Computed values

Compound & Symmetry & System & Method & Result \\
\hline
VHfS$_4$ & C2/m, monoclinic & - & PBE+D3(BJ) & electronic density of states near the Fermi level (within about 0.2 eV) 0.473 states/eV per atom; spin polarisation near the Fermi level 83.76 %; maximum local spin moment 0.929 μB \\
NiCu2 & Immm & (010) surface, 14.1 Å film & PBEsol & surface energy 2.2 J/m^2 \\